Computed values

1. Ru(0001) on Al2SiO5(101): r²SCAN+rVV10 (remark: this method failed a lab check: a work of adhesion's change between two substrates) interfacial work of separation 1.15 J m-2, metal–substrate work of adhesion W_a (not exceeding 2σ_metal) 1.15 J m-2, angle of contact 130 °
2. aluminum containing dissolved cobalt at 700 kelvin: r²SCAN Gibbs energy of GB segregation -0.696 eV, segregation energy at the most favorable site -1.09 eV, volume change per dissolved impurity atom -11.0 Å3
3. Fm-3m Pt(110)/Cmcm DyCl3(010): r²SCAN+rVV10 with HSE06 band edges (remark: this method failed a lab check: a barrier's change between two metals on one substrate; 4f levels left out) electron barrier height 0.823 eV, hole barrier height 3.96 eV
4. junction between AlAs and Ga0.8125In0.1875As, (001) orientation, at the in-plane lattice constant of Ga0.8125In0.1875As: HSE06 + SOC CBM of Ga0.8125In0.1875As relative to AlAs -0.362 eV, VBM of AlAs relative to Ga0.8125In0.1875As -0.548 eV, computed band gap of AlAs 1.89 eV, computed band gap of Ga0.8125In0.1875As 0.981 eV
5. Mn/amorphous ZrO2 interface: r²SCAN with HSE06 band edges (remark: a learned potential made the glass; doubtful) hole barrier height 3.71 eV
6. Fm-3m Pd(100)/P6_3mc InN(11-20), lattice match 4: r²SCAN+rVV10 with HSE06 band edges (remark: this method failed a lab check: a barrier's change between two metals on one substrate) electron barrier height -0.514 eV, hole barrier height 1.20 eV
7. RuY/amorphous Al2O3 interface: r²SCAN (remark: a learned potential made the glass) work function of the metal surface exposed by separating the interface 2.82 eV, rigid work of separation 2.67 J m-2
8. SnSe on PtSeS: HSE06 with r²SCAN's spin-orbit shift (remark: unreliable, as it has next to no gap) computed band gap of PtSeS 2.11 eV, computed band gap of SnSe 1.51 eV
9. R-3m PtCoO2(0001)/R-3 MgTiO3(0001): r²SCAN+rVV10 with HSE06 band edges (remark: this method failed a lab check: a barrier's change between two metals on one substrate) electron barrier height 0.583 eV, hole barrier height 4.68 eV
10. film of Fm-3m BaS(100) on I4_1/amd GdVO4(110): r²SCAN+rVV10 with HSE06 band edges (remark: 4f levels left out) VBM of BaS relative to GdVO4 3.12 eV, CBM of BaS relative to GdVO4 1.72 eV
11. amorphous Si0.8B0.2O1.38N0.35/GaN interface: dielectric-dependent PBE0 (remark: a learned potential made the glass) computed gate dielectric bandgap 8.28 eV
12. Pr2BiO2 in I4/mmm, (103) surface: r²SCAN work function φ 3.55 eV
13. Fm-3m MgO(100) on Fm-3m Xe(100): r²SCAN+rVV10 interfacial work of separation 0.191 J m-2, minimum distance across the interface d_min 3.36 Å, interface dipole 0.385 eV
14. β-Sr2SiO4 in P21/c: r²SCAN bulk modulus B_0 92 GPa
15. ordered GaSb0.5As0.5 in I-42d: r²SCAN+rVV10 volumetric mass density 5.51 g/cm3, decomposition energy (negative if stable) 17 meV atom⁻¹, cohesive energy (E_coh) 3.29 eV atom⁻¹
16. 2D heterostructure HfS2/WSe2: HSE06 with r²SCAN's spin-orbit shift computed band gap of WSe2 1.72 eV, computed band gap of HfS2 2.01 eV
17. P63/mmc Ti2AlC(0001) on Fd-3m LaRh2(111): r²SCAN+rVV10 interfacial work of separation 3.18 J m-2, minimum distance across the interface d_min 2.61 Å, work function of Ti2AlC minus that of LaRh2 1.73 eV
18. C2/m NbTe2(20-1) on Fm-3m KCl(110): r²SCAN+rVV10 minimum distance across the interface d_min 3.47 Å, interface dipole 0.296 eV
19. junction between InP and Cd0.5Hg0.5S, (110) orientation, at the in-plane lattice constant of InP: HSE06 + SOC VBM of InP relative to Cd0.5Hg0.5S 0.415 eV, computed band gap of InP 1.38 eV, computed band gap of Cd0.5Hg0.5S 1.16 eV
20. P42/mnm MgH2(100) on P21/c Ag2SiS3(001): r²SCAN+rVV10 with HSE06 band edges VBM of MgH2 relative to Ag2SiS3 -1.34 eV, CBM of MgH2 relative to Ag2SiS3 1.03 eV
21. I4/mmm MoSi2(001) on I4/mmm CaO2(001): r²SCAN+rVV10 minimum distance across the interface d_min 1.56 Å, interface dipole -0.988 eV
22. I-42d CuAlTe2(110) on Fm-3m Na2Te(111): r²SCAN+rVV10 interfacial work of separation 0.329 J m-2, minimum distance across the interface d_min 2.70 Å, interface dipole 1.60 eV
23. MoSi2 on a Ge(100) substrate: r²SCAN areal energy density of the interface 2.01 J m-2
24. P4/mbm Ta3B2(111) on Pnma BeAl2O4(100): r²SCAN+rVV10 (remark: this method failed a lab check: work of separation) interfacial work of separation 3.00 J m-2